First-principles data

| formula | symmetry | system | functional | remark | result |
|---|---|---|---|---|---|
| Mo3Al2C | P4132 | (110) surface | r2SCAN | - | adsorption energy E_ads of H at the r2SCAN level -0.90 eV; adsorption energy E_ads of S at the r2SCAN level -2.66 eV; difference in adsorption energies (H minus S) at the r²SCAN level 1.76 eV |
| beta-Cr₂CaO₄ | - | (100) slab | r2SCAN | - | adsorption energy E_ads of H at the r2SCAN level -0.206 eV; E_ads of CO (r2SCAN) -0.84 eV; E_ads(H) − E_ads(CO) (r²SCAN) 0.63 eV |
| Nb₅BaK₄O₁₅ | No. 123 | (001) slab, slab: large | r2SCAN | - | adsorption energy E_ads of H at the r2SCAN level 0.29 eV |
| Pt₃Co₂ | No. 139 | (105) slab | r2SCAN | - | adsorption energy E_ads of H at the r2SCAN level -0.55 eV; adsorption energy E_ads of S at the r2SCAN level -1.659 eV; difference in adsorption energies (H minus S) at the r²SCAN level 1.11 eV |
| SnZr₂Sc | No. 63 | (010) slab | r2SCAN | - | adsorption energy E_ads of H at the r2SCAN level 0.19 eV |
| AuNi₄Sc | No. 216 | (111) slab | r2SCAN | - | adsorption energy E_ads of H at the r2SCAN level -0.792 eV; E_ads of CO (r2SCAN) -2.22 eV; E_ads(H) − E_ads(CO) (r²SCAN) 1.42 eV |
| full-Heusler VRu₂Si | - | (110) slab, slab: large | r2SCAN | - | adsorption energy E_ads of H at the r2SCAN level -0.68 eV; E_ads of CO (r2SCAN) -2.035 eV; E_ads(H) − E_ads(CO) (r²SCAN) 1.36 eV |
| Fe₂B₇ | No. 55 | (010) slab | r2SCAN | - | adsorption energy E_ads of H at the r2SCAN level -1.17 eV; E_ads of CO (r2SCAN) -1.72 eV; E_ads(H) − E_ads(CO) (r²SCAN) 0.55 eV |
| Cu₃BiS₄ | No. 31 | (010) slab | r2SCAN | - | adsorption energy E_ads of H at the r2SCAN level -0.33 eV; E_ads of OOH (r2SCAN) 4.102 eV; E_ads(H) − E_ads(OOH) (r²SCAN) -4.43 eV |
| Sn₇Ir₃ | No. 229 | - | r2SCAN | - | adsorption energy E_ads of H at the r2SCAN level -0.282 eV; E_ads of CO (r2SCAN) -1.85 eV; E_ads(H) − E_ads(CO) (r²SCAN) 1.57 eV |
| harmunite (Fe₂CaO₄) | - | (100) slab, slab: large | r2SCAN | - | adsorption energy E_ads of H at the r2SCAN level -0.586 eV |
| ZnCuMg | No. 74 | (211) slab, slab: large | r2SCAN | - | adsorption energy E_ads of H at the r2SCAN level -0.33 eV; E_ads of CO (r2SCAN) -1.04 eV; E_ads(H) − E_ads(CO) (r²SCAN) 0.71 eV |
| Ti₄N₅ | No. 87 | - | r2SCAN | −0.97 eV on another face | adsorption energy E_ads of H at the r2SCAN level -0.68 eV |
| Sn₃CuTi₅ | No. 193 | (10-10) slab | r2SCAN | - | adsorption energy E_ads of H at the r2SCAN level -1.16 eV |
| Mn3Ni | P-4m2 | (111) surface, slab: large | r2SCAN | - | adsorption energy E_ads of H at the r2SCAN level -0.68 eV; adsorption energy E_ads of N at the r2SCAN level -0.99 eV; difference in adsorption energies (H minus N) at the r²SCAN level 0.31 eV |
| SnFe₃Ge₂ | No. 191 | (0001) slab | r2SCAN | - | adsorption energy E_ads of H at the r2SCAN level -0.76 eV; adsorption energy E_ads of O at the r2SCAN level -0.23 eV; difference in adsorption energies (H minus O) at the r²SCAN level -0.53 eV |